First-principles data

calcium vanadium oxide (CaV2O5) (Pmmn, No. 59), Sb_Ca, site fraction 1/4 | HSE06 (remark: doubtful) | max. atomic spin moment ms: 1.233 μB
intermetallic Ca2NiZn7 (C222, No. 21), Au_Zn (site 2 of 5), site fraction 1/21 | r2SCAN+rVV10 (remark: doubtful) | substitution energy: -0.48 eV